Computed values

r²SCANh predicts that Y₁₇Bi₆InO₃₆ [#1] has a cell volume per atom of 15 Å³ per atom. DFT-r2SCAN gives nickel dissolved at low concentration in Y₂Ge₅ [#59] a dilute heat of solution of Ni of 0.76 eV, a nickel solution energy E_sol at saturation of 1.73 eV and a ΔV_rel(Ni) of -0.6 Å³. DFT-r2SCAN predicts that CrB-type nickel monoboride(1 1 0) (spin-paired calculation) has a surface energy per unit area of 2.0 J m-2. DFT-HSE06 predicts that CsRbS [#129] has a computed energy band gap of 3.2 eV. an optimally tuned hybrid with spin-orbit coupling gives Ge₄Se₉ [#29] a computed energy band gap of 2.9 eV. r²SCAN+U gives a V(O)⁰ center in UTa₂O₇ [#74] a vacancy-induced Δμ_tot of 0.00 μ_B. r²SCAN+rVV10 gives Ag₂HgSiSe₃S [#31] a net magnetic moment μ of 0.0 μB per atom. DFT-r2SCAN gives CaZn₂Sb₂ [#164] a net magnetic moment μ of 0.0 μB per atom. r²SCAN+rVV10 gives KV₂Te₃ [#11] a density ρ of 5.03 g cm⁻³, a ΔE vs. competing phases of 56 meV atom⁻¹ and a cohesive energy of 3.74 eV/atom. DFT-r2SCAN gives BaCrN2 [P4/nmm] a shear modulus of elasticity of 44 GPa and a Young's modulus E of 117 GPa. DFT-HSE06 predicts that MnHf₇Zr₈O₃₂ [#42] has a computed energy band gap of 3.6 eV. DFT-HSE06 gives Zn2As2O7 [C2/m] a computed direct band gap of 4.67 eV, a density ρ of 4.94 g cm⁻³ and a ΔE vs. competing phases of 18 meV atom⁻¹. DFT-r2SCAN gives K₂TlGdI₆ [#14] a formation energy from the elements of -1.5 eV/atom. DFT-r2SCAN gives ErPd₂Ge(2 0 1) [#62] a surface energy per unit area of 1.3 J m-2. r²SCAN+rVV10 predicts that PrIrBr [#164] (orbitals: Br Ir Pr) (remark: 4f moments left out) has a net magnetic moment per unit area of a freestanding monolayer of 0 μB per nm². DFT-r2SCAN gives Fe₅Zn₄(3 0 1) [#139] a surface energy per unit area of 1.7 J m-2. the study of a defect (r²SCAN, against HSE06's band edges) gives a Sn(Bi) center in alpha-bismuth oxide [#14] a defect formation energy E_f (EF at midgap, most favorable chemical potentials) of 1.14 eV. DFT-r2SCAN predicts that CoPt₄ [#139] has a density ρ of 19.18 g cm⁻³, a ΔE vs. competing phases of 31 meV atom⁻¹, a cohesive energy of 5.57 eV/atom and a DOS at EF of 1.04 per eV per atom. r²SCAN+rVV10 predicts that GdV2O4 [Pnma] has a cell volume per atom of 11 Å³ per atom. DFT-HSE06 predicts that KCrZrS4 [P2/m] has a computed direct band gap of 1.87 eV. r²SCAN+U+rVV10 predicts that CuMg5O6 [C2/m] has a shear modulus of elasticity of 103 GPa and a Young's modulus E of 258 GPa. r²SCAN+rVV10 gives the (310) surface of LaNi4Bi12 [Im-3] (no spin) a surface energy per unit area of 0.7 J m-2. DFT-r2SCAN predicts that Pt₃CuAl [#65] has a computed energy band gap of 0.0 eV. r²SCAN+rVV10 gives Sr₄Bi₂Te [#122] a density ρ of 5.85 g cm⁻³, a ΔE vs. competing phases of -26 meV atom⁻¹ and a cohesive energy of 3.59 eV/atom.